First-principles data

| Crystal | Space group | Case | Theory | Result |
|---|---|---|---|---|
| Tl4WO5 (thallium tungsten oxide) | #79 | - | MGGAC | mean electron mass 0.34 electron masses |
| Si3C4 | C2/m | on the lattice of Ge3C4 | r2SCAN | mean distance to the nearest neighbour 1.768 Å; mean distance from the Si site to its first shell of neighbours 1.959 Å |
| Ta2Co2AlSb | I-42d | - | r2SCAN | volume 16.4 Å³ per atom |
| Ge2SnSSe2 | P-3m1 | - | PET-MAD-S 1.6 (machine-learned potential) | shear modulus (Hill average) 33.76 GPa; Young's modulus (Hill average) 84.60 GPa; elastic constant C11 98.47 GPa; elastic constant C12 28.78 GPa; elastic constant C13 43.20 GPa; elastic constant C33 86.79 GPa |